First-principles data

Calculations on Sb₂Se₂Te (R3̄m) (+2% (0001) biaxial strain) with PBE+D3(BJ) (remark: doubtful: the gap is so narrow that the bands may be crossed or inverted) yield a calculated band gap of 0.09 eV.

Calculations on zinc-blende AlP (F4̄3m) with DFT (PBEsol) yield a mean electronic relative permittivity of 8.333, a long-wavelength refractive index (mean over directions) of 2.887 and a birefringence (extraordinary less ordinary index) of 0.000. When AlP (F-43m) is measured, the electronic permittivity is 7.5 (300 K) and the refractive index is 2.99 (zinc-blende, at 500 nm).

Calculations on V₂FeAu (P4/mmm) (at 8 gigapascals) with DFT (PBEsol) yield a lattice constant a of 3.092 Å, a lattice constant c of 5.390 Å, a density of 11.43 g/cm³, a mean distance to the nearest neighbour of 2.416 Å, a shortest distance from Fe to its first shell of neighbours of 2.460 Å and a longest distance from Fe to its first shell of neighbours of 2.695 Å.

With DFT (PBE), we obtain for NaNO₃ (R3m) a density of 2.187 g/cm³, a mean distance to the nearest neighbour of 1.520 Å, a lattice constant a of 5.133 Å, a lattice constant c of 8.486 Å and a mean distance from the Na site to its 9 nearest neighbours of 2.674 Å. When NaNO3 (soda niter, R-3c) is measured, the density is 2.27 g/cm³.